Q: What does r2SCAN give for interstitial H near the interface of nitrided SiO2 on 4H-SiC(11-20) (5.3 Å into the 4H-SiC from interface 2, bonded to 1 C + 1 Si at charge +1, bonded to 4 Si at charge -1) (remark: one site in one model; its depth differs with its charge; the same calculation in HSE06 missed its lab check)?
A: The transition level above valence band of 4H-SiC (+1/-1) is 1.41 eV.

Q: What does HSE06 give for a Si dangling bond (backed by three C) with N in place of the Si near the interface of Al2O3 on 4H-SiC(0001) (d = 0.9 Å into 4H-SiC, interface 1: Al2O3/Si-face 4H-SiC(0001)) (remark: one site in one model; one charge is only metastable; this method missed its lab check)?
A: The transition level above valence band of 4H-SiC (+2/+1) is -0.26 eV.